{"compound": "ordered GeTe0.75S0.25", "space_group": "R3m, rhombohedral", "method": "r2SCAN+rVV10", "K_0 [GPa]": 39}
{"compound": "Mo2NiP", "space_group": "P2_1/m, monoclinic", "method": "DFT-r2SCAN", "K_0 [GPa]": 255}
{"compound": "La3AlSe6", "space_group": "Cmc2_1, orthorhombic", "method": "DFT-r2SCAN", "K_0 [GPa]": 52}
{"compound": "Ba8Sr7Bi8In8IrO48", "space_group": "P1", "method": "DFT-PBEsol", "K_0 [GPa]": 113}
{"compound": "SrNi3B", "space_group": "Imma, orthorhombic", "method": "r2SCAN+rVV10", "K_0 [GPa]": 111}
{"compound": "Zn2TaN3", "space_group": "Cmc2_1, orthorhombic", "method": "r2SCAN+rVV10", "K_0 [GPa]": 161}
{"compound": "Zr7Ta8WC16", "space_group": "P-1, triclinic", "method": "DFT-r2SCAN", "K_0 [GPa]": 290}
{"compound": "Hf3S2", "space_group": "I4/mmm, tetragonal", "method": "r2SCAN+D4", "K_0 [GPa]": 103}
{"compound": "Pd2AgAu", "space_group": "R3m, rhombohedral", "method": "DFT-r2SCAN", "K_0 [GPa]": 155}
{"compound": "rock-salt ScAs", "space_group": "Fm-3m, cubic", "method": "r2SCAN+rVV10", "K_0 [GPa]": 94}
{"compound": "Mo6AlGe", "space_group": "P-4m2, tetragonal", "method": "DFT-r2SCAN", "K_0 [GPa]": 244}
{"compound": "La3CoGe3", "space_group": "C2/m, monoclinic", "method": "DFT-r2SCAN", "K_0 [GPa]": 59}
{"compound": "Pd21Ge8", "space_group": "I4_1/a, tetragonal", "method": "DFT-r2SCAN", "K_0 [GPa]": 169}
{"compound": "SrAg2", "space_group": "Imma, orthorhombic", "method": "DFT-r2SCAN", "K_0 [GPa]": 46}
{"compound": "SrGdBi", "space_group": "P4/nmm", "method": "r2SCAN+rVV10", "K_0 [GPa]": 39}
{"compound": "Sn(SCN)2", "space_group": "P-1, triclinic", "method": "r2SCAN+rVV10", "K_0 [GPa]": 16}
{"compound": "V5W3O20", "space_group": "P1, triclinic", "method": "r2SCAN+U", "K_0 [GPa]": 121}
{"compound": "Zn7ReO8(O2)4", "space_group": "P1, triclinic", "method": "DFT-r2SCAN", "K_0 [GPa]": 55}
{"compound": "Sr3Cu4Zn4", "space_group": "Immm, orthorhombic", "method": "r2SCAN+rVV10", "K_0 [GPa]": 55}
{"compound": "CaY2O4", "space_group": "Fd-3m, cubic", "method": "DFT-r2SCAN", "K_0 [GPa]": 120}
{"compound": "Li3SbO4", "space_group": "P2/c, monoclinic", "method": "DFT-r2SCAN", "K_0 [GPa]": 98}
{"compound": "Sc2Hf3N4", "space_group": "C2/m", "method": "DFT-r2SCAN", "K_0 [GPa]": 204}
{"compound": "HfMoSb4", "space_group": "Cm, monoclinic", "method": "r2SCAN+rVV10", "K_0 [GPa]": 101}
{"compound": "Ca12OsV7O32", "space_group": "P1, triclinic", "method": "DFT-r2SCAN", "K_0 [GPa]": 92}